[DFT-r2SCAN] Mg3Al (I4/mmm, No. 139): electrons per atom (filled shells, Al 3p) = 3.5, band centre from the Fermi level (filled shells, Al 3p) = -2.59 eV
[DFT-r2SCAN] Y3AuGa3Ge2 (P-62m): electrons per atom (filled shells, Y 4d) = 2.1, band centre from the Fermi level (filled shells, Y 4d) = -2.85 eV, electrons per atom (filled shells, Au 5d) = 9.5, band centre from the Fermi level (filled shells, Au 5d) = -5.89 eV, electrons per atom (filled shells, Ga 4s) = 1.2, band centre from the Fermi level (filled shells, Ga 4s) = -6.81 eV